{"compound": "rhombohedral Mg2YAsO6", "space_group": "R3, no. 146", "system": "R3 order with 23% unlike pairs", "method": "r2SCAN", "total energy minus that of the R3 configuration in which 100% of pairs are unlike [meV atom⁻¹]": 1.995}